DFT results

compound  symmetry  method  result  experiment
BiSb3Te6  R3m, no. 160  r²SCAN+D4  bulk modulus B0 27 GPa  Bi0.5Sb1.5Te3 (alloy, R-3m): bulk modulus = 43.7 GPa (initial sample before powdering, 4 mass% excess Te, ultrasonic)
LiMn3O(PO4)3  P21/m, no. 11  r²SCAN+U  V/N 11.5 Å3/atom  -
(10-10)-oriented V4Al2CN surface  P-3m1, no. 164  RPBE  non-dissociative CO adsorption energy with the RPBE functional -1.23 eV  -
BaIn2Te4  Cccm, no. 66  HSE06  calculated direct gap Eg^dir 1.84 eV; bandgap calculated with spin–orbit coupling (SOC) 1.40 eV  -
Rb2PbO3  Cmc21, no. 36  HSE06  calculated direct gap Eg^dir 2.81 eV; bandgap calculated with spin–orbit coupling (SOC) 2.80 eV  -
CaMgGe2O6  C2/c  r²SCAN  theoretical density 4.28 g/cm3; decomposition energy ΔEd (compound minus competing phases) -18 meV/atom; cohesive energy of the solid 5.32 eV/atom  -
YAgSn  P63mc, no. 186  r²SCAN+rVV10  magnetic moment per atom 0.00 μB per atom  -
ordered HoTe0.2S0.8  R-3m, no. 166  r²SCAN  shear modulus G 46 GPa; modulus of elasticity 119 GPa  -